Calculations on the reaction N-H* + GeCl4 → N-GeCl3* + HCl on amorphous Si2N2O (1.7 NH2/nm², 3.4 OH/nm², 3.4 NH/nm²) (1.18 nm² of surface per supercell) with r²SCAN+rVV10 (remark: its edge-sharing tetrahedra may be unusually reactive; one patch of a glass that a learned potential made; the slab has a lower form) yield a d_Ge-N (new bond, product state) of 1.78 Å.